Computed values

crystal  symmetry  theory  result  measured
BaCuTeF  P4/nmm  DFT-r2SCAN  theoretical smallest valence-to-conduction band separation at the same k-point 1.23 eV  band gap 2.3 eV (298 K, bulk sample)
Cd2S4Si  I-42m, #121  DFT-HSE06  theoretical smallest valence-to-conduction band separation at the same k-point 3.67 eV  -
cadmium hydroxide (Cd(OH)2)  Cm, #8  DFT-HSE06  theoretical smallest valence-to-conduction band separation at the same k-point 3.56 eV  -
BiBr6InRb2  P-1, #2  DFT-HSE06  theoretical smallest valence-to-conduction band separation at the same k-point 1.62 eV  -
F6TaZn  R-3m, #166  DFT-HSE06  theoretical smallest valence-to-conduction band separation at the same k-point 4.92 eV; D_calc 3.47 g/cm³  -
Hg3GeF6  Cmmm  DFT-HSE06  theoretical smallest valence-to-conduction band separation at the same k-point 2.37 eV  -
NaBaLaCl6  P3  DFT-HSE06  theoretical smallest valence-to-conduction band separation at the same k-point 6.11 eV  -
F5RbTi  C2/m, #12  DFT-HSE06  theoretical smallest valence-to-conduction band separation at the same k-point 6.43 eV  -
SrCu2O3  Cmmm  vdW-DF-cx  theoretical smallest valence-to-conduction band separation at the same k-point 0.40 eV  -
ClF6Rb  R-3, #148  DFT-HSE06  theoretical smallest valence-to-conduction band separation at the same k-point 4.61 eV  -
CuP3Si2  Imm2, #44  DFT-HSE06  theoretical smallest valence-to-conduction band separation at the same k-point 0.27 eV  -
La2O6W  P2/c, #13  DFT-r2SCAN  theoretical smallest valence-to-conduction band separation at the same k-point 3.67 eV  -
BrITl2  Amm2, #38  DFT-HSE06  theoretical smallest valence-to-conduction band separation at the same k-point 2.54 eV  -
ZnTi(BO3)2  R-3  DFT-HSE06  theoretical smallest valence-to-conduction band separation at the same k-point 4.47 eV  -
CsCl3  I4/mcm  r2SCAN+rVV10  theoretical smallest valence-to-conduction band separation at the same k-point 2.97 eV  -
half-Heusler RhSbTi  -  DFT-HSE06  theoretical smallest valence-to-conduction band separation at the same k-point 2.38 eV  -